Calculated properties

- SrGa2S4 [I422]: r²SCAN energy above hull 33 meV/atom, cohesive energy 4.10 eV/atom, density 3.54 g/cm³
- La2Cu2Ga [Immm]: r²SCAN electrons per atom (filled shells, La 5d) 2.3, band centre from the Fermi level (filled shells, La 5d) -1.93 eV, electrons per atom (filled shells, La 4f) 0.2, band centre from the Fermi level (filled shells, La 4f) -1.47 eV, electrons per atom (filled shells, Cu 3d) 9.7, band centre from the Fermi level (filled shells, Cu 3d) -3.30 eV
- Mg5Pd6Sb [Cmmm]: r²SCAN colour CIELAB (L*) 78, colour CIELAB (a*) 6, colour CIELAB (b*) 10, colour CIELAB (C*) 12
- henmilite Ca2Cu[B(OH)4]2(OH)4 [P-1]: r²SCAN energy of formation -1.66 eV/atom